Computed values

We ran PBEsol on ZrNbP (001) (space group Pnma) (16.5 Å thin film) and found that its workfunction is 4.0 eV.
We ran PBEsol on BPC2 (space group P2221) (remark: doubtful) and found that its orientationally averaged electronic relative permittivity εr,∞ is 8.588.